AM05 predicts that monoclinic Cs₂In₂As₂O in C2/m has a computed Eg^dir of 0.970 eV.